First-principles data

aqueous cleavage of the Si-N bond of Si(NH2)3-NH2 (a cluster model of silicon nitride) by acetic acid, with 3 extra explicit water molecules and 1 M etchant, via an associative route / r2SCAN-D4/SMD//B3LYP-D4 (remark: this method missed its lab check) / relative Gibbs energy of the pre-reactive complex (25 °C, separated reactants as zero) -3.9 kJ mol⁻¹ / G_rel of the 1st TS (forming Si–O bond, 25 °C, zero at separated reactants) 13.5 kJ mol⁻¹ / free energy ΔG of the reaction intermediate referenced to infinitely separated reactants (adduct, 25 °C) -19.1 kJ mol⁻¹ / ΔG‡(TS2) with respect to the separated reactants for Si–N bond scission at 25 °C 3.2 kJ mol⁻¹ / Gibbs free energy change from the separated reactants to the product complex at 25 °C -69.6 kJ mol⁻¹
cleavage of the W–O bond by the oxygen atom of NH2OH in a WO2(OH)-OWO2OH cluster representing WO3 in water, pathway with the entering group first bound to the metal, at 1 M etchant with 3 more explicit waters / ωB97M-V/SMD//B3LYP-D4 (remark: this method missed its lab check; includes the metal's uptake of water; the metal may hold too few waters; forms with a further bridge, which can be much lower, were left out) / relative Gibbs energy of the pre-reactive complex (25 °C, separated reactants as zero) -39.0 kJ mol⁻¹ / ΔG‡(TS1) vs. separated reactants (W–O formation + H transfer, 25 °C) -24.6 kJ mol⁻¹ / relative free energy ΔG of IM1 at 25 °C (bond still intact, new ligand other than water at the metal centre, separated reactants taken as zero) -57.6 kJ mol⁻¹ / G(TS2) − G(separated reactants) for H transfer at 25 °C -5.4 kJ mol⁻¹ / Gibbs free energy change at 25 °C from the separated reactants to the second intermediate, with the bond intact and a new non-water ligand on the metal center -29.7 kJ mol⁻¹ / Gibbs free energy change from the separated reactants to the product complex at 25 °C 14.9 kJ mol⁻¹